Calculated properties

Task: estimate the optB88-vdW//rev-vdW-DF2 result for the reaction 3 RhCl(PF3)2(g) + 11/2 SiH4(g) → Rh3Si4(s) + 6 PF3(g) + 3/2 SiCl2(g) + 11 H2(g) (remark: this method missed its lab check, putting depositions too far uphill).
Answer: electronic reaction energy -5.60 eV, reaction free energy with each gas at 1 bar (200 °C) -12.09 eV, reaction free energy with each gas at 1 bar (300 °C) -13.28 eV and reaction free energy with each gas at 1 bar (400 °C) -14.49 eV

Q: What does r²SCAN+rVV10//rev-vdW-DF2 give for the reaction IrH(CO)4(g) + 4 O3(g) → Ir(s) + 4 CO2(g) + 1/2 H2(g) + 4 O2(g) (remark: this method missed its lab check, putting depositions too far uphill)?
A: The electronic reaction energy is -17.35 eV, the reaction free energy with each gas at 1 bar (200 °C) is -19.17 eV, the reaction free energy with each gas at 1 bar (300 °C) is -19.57 eV and the reaction free energy with each gas at 1 bar (400 °C) is -19.96 eV.

Q: What does RPBE//rev-vdW-DF2 give for the reaction Ru(CH3)Cp(CO)2(g) + 8 O2(g) → Ru(s) + 6 CO2(g) + 2 CO(g) + 4 H2O(g) (remark: this method missed its lab check, putting depositions too far uphill)?
A: The electronic reaction energy is -31.46 eV, the reaction free energy with each gas at 1 bar (200 °C) is -33.15 eV, the reaction free energy with each gas at 1 bar (300 °C) is -33.52 eV and the reaction free energy with each gas at 1 bar (400 °C) is -33.90 eV.

Task: estimate the r²SCAN+rVV10//rev-vdW-DF2 result for the reaction NbI5(g) + 13/4 Si3H8(g) → NbSi2(s) + 5/2 SiH2I2(g) + 21/4 SiH4(g) (remark: this method missed its lab check, putting depositions too far uphill).
Answer: electronic reaction energy -2.64 eV, reaction free energy with each gas at 1 bar (200 °C) -4.34 eV, reaction free energy with each gas at 1 bar (300 °C) -4.66 eV and reaction free energy with each gas at 1 bar (400 °C) -4.96 eV

Q: What does RPBE//rev-vdW-DF2 give for the reaction 1.321 NbSi2(s) + NbCl5(g) → 0.4643 Nb5Si3(s) + 5/4 SiCl4(g) (remark: this method missed its lab check, putting depositions too far uphill)?
A: The electronic reaction energy is -0.56 eV, the reaction free energy with each gas at 1 bar (200 °C) is -0.62 eV, the reaction free energy with each gas at 1 bar (300 °C) is -0.63 eV and the reaction free energy with each gas at 1 bar (400 °C) is -0.64 eV.

Q: What does RPBE//rev-vdW-DF2 give for the reaction Rh(MeCp)(chd)(g) + 1/2 chd(g) → Rh(s) + 5/2 C6H6(g) + 2 H2(g) (chd: 1,3-cyclohexadiene) (remark: this method missed its lab check, putting depositions too far uphill)?
A: The electronic reaction energy is -0.72 eV, the reaction free energy with each gas at 1 bar (200 °C) is -2.96 eV, the reaction free energy with each gas at 1 bar (300 °C) is -3.34 eV and the reaction free energy with each gas at 1 bar (400 °C) is -3.72 eV.

Q: What does RPBE//rev-vdW-DF2 give for the reaction Rh(acac)3(g) + AlH3(N(CH3)3)(g) → RhAl(s) + N(CH3)3(g) + 3 CH2CCHCCH(g) + 6 H2O(g) (acac: acetylacetonate) (remark: this method missed its lab check, putting depositions too far uphill)?
A: The electronic reaction energy is 6.95 eV, the reaction free energy with each gas at 1 bar (200 °C) is -0.05 eV, the reaction free energy with each gas at 1 bar (300 °C) is -1.42 eV and the reaction free energy with each gas at 1 bar (400 °C) is -2.77 eV.

Q: What does rev-vdW-DF2 give for the reaction RhH(CO)4(g) → Rh(s) + 7/4 C(s) + 2 CO2(g) + 1/4 CH4(g) (remark: this method missed its lab check, putting depositions too far uphill)?
A: The electronic reaction energy is -3.03 eV, the reaction free energy with each gas at 1 bar (200 °C) is -3.22 eV, the reaction free energy with each gas at 1 bar (300 °C) is -3.28 eV and the reaction free energy with each gas at 1 bar (400 °C) is -3.33 eV.

Task: estimate the rev-vdW-DF2 result for the reaction 2 TaBr5(g) + 11 Al(CH3)3(g) → Ta2Al(s) + 10 Al(CH3)2Br(g) + 13 CH3(g) (remark: this method missed its lab check, putting depositions too far uphill).
Answer: electronic reaction energy 18.55 eV, reaction free energy with each gas at 1 bar (200 °C) 10.64 eV, reaction free energy with each gas at 1 bar (300 °C) 9.21 eV and reaction free energy with each gas at 1 bar (400 °C) 7.80 eV

Task: estimate the RPBE//rev-vdW-DF2 result for the reaction 2 Rh(acac)3(g) + 9 Al(CH3)3(g) → Rh2Al9(s) + 6 CH3CHCH2(g) + 6 C2H4(g) + 15/2 C2H2(g) + 12 CO(g) + 24 H2(g) (acac: acetylacetonate) (remark: this method missed its lab check, putting depositions too far uphill).
Answer: electronic reaction energy 35.77 eV, reaction free energy with each gas at 1 bar (200 °C) 2.45 eV, reaction free energy with each gas at 1 bar (300 °C) -3.30 eV and reaction free energy with each gas at 1 bar (400 °C) -9.05 eV

Q: What does rev-vdW-DF2 give for the reaction 2 Ru(dmbd)(CO)3(g) + 9 SiH2Cl2(g) → Ru2Si3(s) + 6 SiHCl3(g) + 4 CH3CCH(g) + 6 CO(g) + 8 H2(g) (dmbd: 2,3-dimethylbutadiene) (remark: this method missed its lab check, putting depositions too far uphill)?
A: The electronic reaction energy is 9.64 eV, the reaction free energy with each gas at 1 bar (200 °C) is 0.09 eV, the reaction free energy with each gas at 1 bar (300 °C) is -1.62 eV and the reaction free energy with each gas at 1 bar (400 °C) is -3.34 eV.

Q: What does r²SCAN+rVV10//rev-vdW-DF2 give for the reaction MoO2F2(g) + 3 SiH4(g) → Mo(s) + SiF2(g) + 2 SiH3OH(g) + 2 H2(g) (remark: this method missed its lab check, putting depositions too far uphill)?
A: The electronic reaction energy is -1.97 eV, the reaction free energy with each gas at 1 bar (200 °C) is -2.57 eV, the reaction free energy with each gas at 1 bar (300 °C) is -2.72 eV and the reaction free energy with each gas at 1 bar (400 °C) is -2.88 eV.

Q: What does rev-vdW-DF2 give for the reaction Pt(acac)2(g) + 1/3 Si3H8(g) → PtSi(s) + 2 CH3C(O)CHCCH2(g) + 1/3 H2(g) + 2 H2O(g) (acac: acetylacetonate) (remark: this method missed its lab check, putting depositions too far uphill)?
A: The electronic reaction energy is 0.74 eV, the reaction free energy with each gas at 1 bar (200 °C) is -1.86 eV, the reaction free energy with each gas at 1 bar (300 °C) is -2.37 eV and the reaction free energy with each gas at 1 bar (400 °C) is -2.87 eV.

Task: estimate the optB88-vdW//rev-vdW-DF2 result for the reaction Ni(PF3)4(g) + 2 SiH3Cl(g) → NiSi(s) + 4 PF3(g) + SiCl2(g) + 3 H2(g) (remark: this method missed its lab check, putting depositions too far uphill).
Answer: electronic reaction energy 2.18 eV, reaction free energy with each gas at 1 bar (200 °C) -1.54 eV, reaction free energy with each gas at 1 bar (300 °C) -2.23 eV and reaction free energy with each gas at 1 bar (400 °C) -2.92 eV

Task: estimate the r²SCAN+rVV10//rev-vdW-DF2 result for the reaction 5 Rh(acac)3(g) + 3 SiHCl3(g) + 21/2 H2(g) → Rh5Si3(s) + 15 CH3CCH(g) + 15 CH2CO(g) + 9 HCl(g) + 15 H2O(g) (acac: acetylacetonate) (remark: this method missed its lab check, putting depositions too far uphill).
Answer: electronic reaction energy 51.63 eV, reaction free energy with each gas at 1 bar (200 °C) 19.07 eV, reaction free energy with each gas at 1 bar (300 °C) 12.79 eV and reaction free energy with each gas at 1 bar (400 °C) 6.59 eV

Task: estimate the r²SCAN+rVV10//rev-vdW-DF2 result for the reaction 2 NiCp2(g) + 3/2 SiH3Cl(g) → Ni2Si(s) + 4 CpH(g) + 1/2 SiHCl3(g) (remark: this method missed its lab check, putting depositions too far uphill).
Answer: electronic reaction energy -2.95 eV, reaction free energy with each gas at 1 bar (200 °C) -3.39 eV, reaction free energy with each gas at 1 bar (300 °C) -3.53 eV and reaction free energy with each gas at 1 bar (400 °C) -3.65 eV

Task: estimate the optB88-vdW//rev-vdW-DF2 result for MoSi2(s) formation via MoCl4(g) + 4 SiH3N(CH3)2(g) → MoSi2(s) + 4 HN(CH3)2(g) + 2 SiCl2(g) + 4 H2(g) (remark: this method missed its lab check, putting depositions too far uphill).
Answer: electronic reaction energy 0.13 eV, reaction free energy with each gas at 1 bar (200 °C) -2.62 eV, reaction free energy with each gas at 1 bar (300 °C) -3.19 eV and reaction free energy with each gas at 1 bar (400 °C) -3.76 eV

Q: What does r²SCAN+rVV10//rev-vdW-DF2 give for the reaction Cu(P(CH3)3)(acac)(g) + 3 Al(CH3)3(g) → CuAl2(s) + Al(acac)(CH3)2(g) + P(CH3)3(g) + 7/3 CH3CCH(g) + 35/6 H2(g) (acac: acetylacetonate) (remark: this method missed its lab check, putting depositions too far uphill)?
A: The electronic reaction energy is 4.35 eV, the reaction free energy with each gas at 1 bar (200 °C) is 0.40 eV, the reaction free energy with each gas at 1 bar (300 °C) is -0.22 eV and the reaction free energy with each gas at 1 bar (400 °C) is -0.85 eV.

Task: estimate the r²SCAN+rVV10//rev-vdW-DF2 result for the reaction Co(iPr-dad)2(g) + 4 SiH3Cl(g) → CoSi2(s) + 8/3 CH3CCH(g) + 2 SiCl2(g) + 2 CH3CN(g) + C2H4(g) + 2 HCN(g) + 32/3 H2(g) (iPr-dad: 1,4-diisopropyl-1,4-diazabutadiene) (remark: this method missed its lab check, putting depositions too far uphill).
Answer: electronic reaction energy 15.46 eV, reaction free energy with each gas at 1 bar (200 °C) 2.95 eV, reaction free energy with each gas at 1 bar (300 °C) 0.75 eV and reaction free energy with each gas at 1 bar (400 °C) -1.46 eV

Task: estimate the RPBE//rev-vdW-DF2 result for the reaction Ta(N(CH3)2)5(g) + 2 SiH3N(CH3)2(g) → TaSi2(s) + 2 CH3NCH2(g) + 5 HCN(g) + 13/2 H2(g) + 5 CH4(g) (remark: this method missed its lab check, putting depositions too far uphill).
Answer: electronic reaction energy 5.60 eV, reaction free energy with each gas at 1 bar (200 °C) -6.48 eV, reaction free energy with each gas at 1 bar (300 °C) -8.63 eV and reaction free energy with each gas at 1 bar (400 °C) -10.78 eV

Q: What does RPBE//rev-vdW-DF2 give for the reaction NiCp(NO)(g) + 2 SiH3N(CH3)2(g) → NiSi2(s) + 2 CH3NCH2(g) + 2 C2H2(g) + CO(g) + 9/2 H2(g) + 1/2 N2(g) (remark: this method missed its lab check, putting depositions too far uphill)?
A: The electronic reaction energy is 4.42 eV, the reaction free energy with each gas at 1 bar (200 °C) is -0.94 eV, the reaction free energy with each gas at 1 bar (300 °C) is -1.88 eV and the reaction free energy with each gas at 1 bar (400 °C) is -2.84 eV.

Q: What does optB88-vdW//rev-vdW-DF2 give for the reaction [ScBr3]2(g) → 2 ScBr3(s) (remark: this method missed its lab check, putting depositions too far uphill)?
A: The electronic reaction energy is -3.05 eV, the reaction free energy with each gas at 1 bar (200 °C) is -1.84 eV, the reaction free energy with each gas at 1 bar (300 °C) is -1.60 eV and the reaction free energy with each gas at 1 bar (400 °C) is -1.37 eV.

Q: What does RPBE//rev-vdW-DF2 give for the reaction TiF4(g) + 2 Si2H6(g) → TiSi2(s) + 2 SiF2(g) + 6 H2(g) (remark: this method missed its lab check, putting depositions too far uphill)?
A: The electronic reaction energy is 2.11 eV, the reaction free energy with each gas at 1 bar (200 °C) is -0.85 eV, the reaction free energy with each gas at 1 bar (300 °C) is -1.40 eV and the reaction free energy with each gas at 1 bar (400 °C) is -1.96 eV.

Task: estimate the optB88-vdW//rev-vdW-DF2 result for the reaction 22 Mo(s) + MoO2(acac)2(g) → 10 Mo2C(s) + 3 MoO2(s) + 7 H2(g) (acac: acetylacetonate) (remark: this method missed its lab check, putting depositions too far uphill).
Answer: electronic reaction energy -9.86 eV, reaction free energy with each gas at 1 bar (200 °C) -14.22 eV, reaction free energy with each gas at 1 bar (300 °C) -14.74 eV and reaction free energy with each gas at 1 bar (400 °C) -15.29 eV

Q: What does optB88-vdW//rev-vdW-DF2 give for the reaction 1/2 [Cu(Me-amd)]2(g) → Cu(s) + CH3CHNCH3(g) + HCN(g) + 1/2 H2(g) (Me-amd: N,N'-dimethylacetamidinate) (remark: this method missed its lab check, putting depositions too far uphill)?
A: The electronic reaction energy is 1.39 eV, the reaction free energy with each gas at 1 bar (200 °C) is -0.36 eV, the reaction free energy with each gas at 1 bar (300 °C) is -0.67 eV and the reaction free energy with each gas at 1 bar (400 °C) is -0.99 eV.

Task: estimate the optB88-vdW//rev-vdW-DF2 result for the reaction 1.321 MoSi2(s) + MoCl5(g) → 0.4643 Mo5Si3(s) + 5/4 SiCl4(g) (remark: this method missed its lab check, putting depositions too far uphill).
Answer: electronic reaction energy -2.62 eV, reaction free energy with each gas at 1 bar (200 °C) -2.69 eV, reaction free energy with each gas at 1 bar (300 °C) -2.71 eV and reaction free energy with each gas at 1 bar (400 °C) -2.72 eV

Q: What does rev-vdW-DF2 give for the reaction 4 RuSi(s) + Si2H6(g) → 2 Ru2Si3(s) + 3 H2(g) (remark: not checked against measurements)?
A: The electronic reaction energy is -1.76 eV, the reaction free energy with each gas at 1 bar (200 °C) is -2.68 eV, the reaction free energy with each gas at 1 bar (300 °C) is -2.86 eV and the reaction free energy with each gas at 1 bar (400 °C) is -3.03 eV.

Task: estimate the rev-vdW-DF2 result for the reaction 20 Mo(s) + Mo(PF3)6(g) → 6 Mo3P(s) + 3 MoF6(g) (remark: this method missed its lab check, putting depositions too far uphill).
Answer: electronic reaction energy -2.56 eV, reaction free energy with each gas at 1 bar (200 °C) -4.34 eV, reaction free energy with each gas at 1 bar (300 °C) -4.65 eV and reaction free energy with each gas at 1 bar (400 °C) -4.96 eV